Computed values

Calculations on O6 Ru1 Sn1 Sr2 (I4/m, no. 87) (+1.2% axial strain in the [100] direction) with PBE (remark: not the ground state) yield a net spin moment of 0.20 μB per atom.